DD-RSH-CAM run on C14H8S2 in P21/c, at 2 GPa finished: calculated Eg (direct) = 3.991 eV
AM05 run on C16H2Br2F10N4 in P-1 finished: calculated Eg (direct) = 2.038 eV
DFT (PBEsol) run on CaMgTi4O10 in Amm2, ε_[001] = -0.5%, uniaxial finished: calculated Eg (direct) = 2.772 eV
DFT (PBEsol) run on In3AlGaP2As3 in Pm, ε_[001] = -2.4%, uniaxial finished: calculated Eg (direct) = 0.339 eV
M06-SX run on SnSb2O6 in C2/c, (001) in-plane biaxial strain of -1.6% finished: calculated Eg (direct) = 0.754 eV
SG4 run on RbUO3Cl in P21/m, under uniaxial strain of +3% in the [100] direction, other dimensions fixed finished: calculated Eg (direct) = 1.856 eV
HISS run on CS2 in P42/mnm, at 1 GPa finished: calculated Eg (direct) = 3.867 eV
hybrid DFT (HSE06) run on Ba3GeTe4 in P4/mmm finished: calculated Eg (direct) = 1.669 eV, median ħω of optical transitions = 3.583 eV
M08-SO run on FeSi2 in Cmce, at 2 GPa finished: calculated Eg (direct) = 4.013 eV; vs experimental value: FeSi2 (β, Cmce) at ambient pressure: smallest direct gap 0.89 eV (85 K, optical measurements)
MS1 run on LaHfSbO6 in P312, (11-20) in-plane biaxial strain of -1% finished: calculated Eg (direct) = 3.969 eV
HSE06+D3(BJ) run on C4H12F4O2Se2Sn2 in P-1, at 0.5 GPa finished: calculated Eg (direct) = 4.970 eV, directional harmonic mean hole mass ⟨1/mh*⟩⁻¹ = 2.042 m0
HSE06@PBE run on tin dioxide in Fd-3m, +3% shear, axes [110] and [001] finished: calculated Eg (direct) = 3.557 eV; vs experimental value: unstrained SnO2 (P42/mnm): band gap 3.6 eV (bulk)